Calculated properties

When tetragonal Fe5Ni2 in I4/mmm is calculated with r2SCAN meta-GGA, the volumetric mass density is 8.17 g/cm3, the energy above the convex hull of competing phases is 35 meV per atom, the cohesive energy Ec is 4.70 eV per atom and the total DOS at the Fermi energy is 0.63 per eV per atom.